Simulation summary

[DFT (PBE)] Ir2PtNiSi4 (space group Pm): ΔEf = -0.67 eV atom⁻¹
[DFT (PBEsol)] orthorhombic lead scandium tantalate (space group Pmm2, orthorhombic) (remark: doubtful: it includes the strain energy of another functional's geometry): ΔEf = -2.40 eV atom⁻¹
[SevenNet-0 (machine-learned potential)] orthorhombic Ca2HfSnO6 (space group Amm2, orthorhombic): ΔEf = -2.74 eV atom⁻¹
[DFT (PBE)] monoclinic HfNbO4 (space group Pc, monoclinic): ΔEf = -2.98 eV atom⁻¹